First-principles data

| compound | space group | functional | lowest optical phonon frequency at Γ (imaginary shown as negative) [cm-1] |
|---|---|---|---|
| C2CrLa | Amm2, no. 38 | PET-OMat-S (machine-learned potential) | 137.9 |
| O4PY | I41/amd, no. 141 | r²SCAN | -773.6 |